crystal & system & functional & remark & result \\
\hline
gaseous OsBr & name: osmium monobromide & ωB97M-V//ωB97X-D3(BJ) & not checked against measurements & anion vertical detachment energy 2.37 eV \\
amorphous mixed oxide of indium, gallium and zinc in the atomic proportions 4:1:1 & O atom (bonded to 3 In and 1 Zn; 2.87 Å from the defect) at interstitial H (charge -1; as H on metal; nearest metals In at 1.8 Å, In at 1.9 Å, Zn at 3.1 Å, In at 3.3 Å and Ga at 3.3 Å) & r²SCAN & such values missed their lab check; a learned potential made the glass; usually not the lowest form at this charge & quadrupole coupling C_Q of ¹⁷O -1.59 MHz; field-gradient asymmetry η 0.71 \\